Simulation summary

Formula; Space group; Theory; Calculated E_g (direct) [eV]
ordered Ge0.5Si0.5O2; Cmmm; HSE06@PBE; 5.373